{"formula": "Eu3Pt4Ge16", "sg": "I4/mmm", "xc": "PBE+U", "total magnetic moment per atom [μ_B/atom]": 0.3}
{"formula": "SnVS4", "case": "sheet", "xc": "LDA", "total magnetic moment per atom [μ_B/atom]": 0.1}